## pyroxene-type BiGaO3 (010)
r2SCAN results
valence band maximum below the vacuum level: 4.88 eV

## Co4Rh5Pt in Amm2
PBEsol results
bulk elastic modulus: 253 GPa

## MnBr2 in R-3
r2SCAN+U+rVV10 results
remark: the magnetic order is undecided
total magnetic moment per atom: 0.56 μB per atom

## NaFeCr4S8 in F-43m, (311) surface
r2SCAN results
surface energy: 0.63 J/m²

## body-centered tetragonal NbO2 in I4_1/a
G0W0@r2SCAN results
calculated direct–fundamental quasiparticle gap difference (G₀W₀, electron–hole interaction neglected): 0.14 eV

## CuWNO6 in P-1
r2SCAN+rVV10 results
ΔE_f: -1.27 eV/atom

## ZrF4 in P21/c
diffusion Monte Carlo on cohesion (with LDA's fixed nodes, against r2SCAN) results
DMC correction to E_coh: 0.10 eV/atom

## MgAlH5 in P2_1/c
r2SCANh results
mean reaction energy for full H2 release: 0.44 eV per molecule
relative mass loss Δm/m_0 on full H2 removal: 8.95 %

## ScMgCu4 in F-43m
r2SCAN results
bulk elastic modulus: 114 GPa

## C2NF3 in R3m
HSE06+D3 results
cell volume per atom: 15.4 Å³ per atom

## Fe2Se3 in R-3c, transition: Néel
r2SCAN fit to orders results
T_N^MF (total-energy mapping): 1335 K
Weiss temperature θ from a fit to spin-configuration energies: -1442 K
magnon bandwidth W from a fit to the energies of magnetic configurations: 235 meV
magnon speed from a fit to the energies of magnetic configurations: 85.9 km s⁻¹

## Sr4HfV3O12 in Im-3m
r2SCAN results
shear modulus μ: 114 GPa
Young's modulus of elasticity: 285 GPa

## Fe9ZnAl17 in I4mm
r2SCAN results
bulk elastic modulus: 123 GPa

## CaAuSb in F-43m
r2SCAN+rVV10 results
ΔE_f: -0.90 eV/atom

## MnTaNb2S6 in P1
r2SCAN+rVV10 results
cell volume per atom: 18.5 Å³ per atom

## SnAt2 in P-3m1
r2SCAN results
mass density: 6.58 g/cm3
E_hull (compound itself excluded from the hull): -150 meV atom⁻¹